* amorphous InGaZnO4 with a low mass density of 5.53 g cm⁻³, O atom (bonded to 2 Ga at 1.77 to 1.78 Å), no defects, quench #7: HSE06 on r2SCAN geometries (remark: such values missed their lab check; a learned potential made the glass) electric quadrupole coupling constant C_Q of the O-17 nucleus 5.20 MHz